Calculated properties

TaCl5 adsorbate on a hydroxylated α-Al2O3(0001) surface with a bridging OH coverage of 15.3 per nm², molecular adsorption, coverage 0.73 nm⁻² | r²SCAN+rVV10 (remark: a bond of the surface opens) | shortest bond from adsorbate Ta to surface O: 2.03 Å | d_min(H···Cl) for O-H···Cl hydrogen bonds donated by the surface: 2.12 Å | largest change in d(Ta–Cl) from the free to the adsorbed molecule: 0.092 Å
Ta(NtBu)(NEt2)3 adsorbed on bare Cu2O(111), molecular adsorption, coverage 0.81 nm⁻² | r²SCAN+rVV10 (remark: the surface is metastable, as it has a lower form) | shortest bond from adsorbate Ta to surface O: 2.27 Å | shortest bond from adsorbate N to surface Cu: 1.95 Å | shortest bond from adsorbate H to surface Cu: 1.72 Å | largest change in d(Ta–N) from the free to the adsorbed molecule: 0.233 Å | largest change in d(C–H) from the free to the adsorbed molecule: 0.075 Å | largest change in d(C–N) from the free to the adsorbed molecule: 0.039 Å